ruthenium diffusing along a symmetric Σ3 (111)[1-10] tilt boundary in FCC rhodium; DFT-r2SCAN (remark: this method missed its lab check); migration barrier of the pair of substitutional Ru and a vacancy on Rh sites (along [1-10]) 1.94 eV; migration barrier of the pair of substitutional Ru and a vacancy on Rh sites (along [11-2]) 1.94 eV